DFT results

Compound  Space group  Case  Method  Net magnetic moment [μB per atom]
BaFe2Se4 (barium iron selenide)  #87  (100) surface plane, 7.7 Å thick  MVS  1.15